Simulation summary

* In3GaPSb3 in Pm: DFT (r2SCAN) mean distance from the P site to its 4 nearest neighbours 2.562 Å